Within r2SCAN+U+rVV10, Mn12F23 [P1] is found to have a magnetic moment per atom of 0.00 Bohr magnetons per atom.
Within DFT-r2SCAN, NaCl-type CeP (remark: the magnetic order is undecided) is found to have a magnetic moment per atom of 0.46 Bohr magnetons per atom.
Y2ZrPt2 [P4/mbm] was studied in DFT-r2SCAN, where its magnetic moment per atom equals 0.00 Bohr magnetons per atom.
Within r2SCAN+rVV10, C3N4 [P1] is found to have a magnetic moment per atom of 0.00 Bohr magnetons per atom.
Within r2SCAN+U, orthorhombic La2CoO4 [Ibam, orthorhombic] (remark: the magnetic order is undecided) is found to have a magnetic moment per atom of 0.43 Bohr magnetons per atom.
rhombohedral IrReO6 [R-3, rhombohedral] was studied in DFT-r2SCAN, where its magnetic moment per atom equals 0.25 Bohr magnetons per atom.
Within DFT-r2SCAN, rhombohedral NaUN2 [R-3m, rhombohedral] is found to have a magnetic moment per atom of 0.00 Bohr magnetons per atom.
Within DFT-r2SCAN, triclinic La2CuTiO6 [P-1, triclinic] is found to have a magnetic moment per atom of 0.00 Bohr magnetons per atom.